Calculated properties

DD-RSH-CAM predicts that a Cᵢ center in In₄AsP₃ (P4̄3m) (an ordered alloy) (remark: a charge may not be stable; a lower state may be missing; this method missed its lab check) has a maximum stable charge state, q_max of 2 e.

LC-ωPBE-D3(BJ)/SMD//B3LYP-D4 gives the NH₃-aided reaction of Si(OH)₃-NHSiH₃ (SiN cluster model) with liquid water to break the Si-N bond (3 further explicit waters, etchant at 1 mol/L, associative path) (remark: this method missed its lab check; the change with temperature is unreliable; ωB97M-V's Si-N barriers are far below those from measured etch rates) a base-10 logarithm of the per-bond Eyring rate in s⁻¹ at 80 °C and an etchant concentration of 1 mol L⁻¹ of 2.1.

transition-state theory on r2SCAN+rVV10 predicts that the reaction Hf(NMe2)4 → Hf(NMe2)3* + NMe2* (Hf(NMe2)4 = tetrakis(dimethylamido)hafnium) at a full inhibitor layer of diethyl sulfide (bound by Et2S → C4H9S* + ½ H2; 2.7 per nm²) on bare (111) face of copper (1.48 nm² cell, gas at 10 Pa) (remark: not checked against measurements; from a constrained structure, not a true saddle; the inhibitors move aside, over an unknown barrier; with estimated vibrations) has a log10 of the prefactor of the reaction from the adsorbed state in s⁻¹ at 250 °C of 9.9 and a log10 of the surface reaction rate constant relative to the adsorbed state, k in s⁻¹, T = 250 °C of -2.0.

rev-vdW-DF2 predicts that CH2C(O)CHC(CH2)O adsorbed on Si-terminated PtSi(011) (axes b < a < c) has a minimum adsorbate–surface C–Pt distance of 2.47 Å, a minimum adsorbate–surface O–Si distance of 1.71 Å, a minimum adsorbate–surface C–Si distance of 1.96 Å, a d_max(C-C) within the adsorbate of 1.49 Å and a longest carbon-oxygen bond length in the adsorbate of 1.37 Å.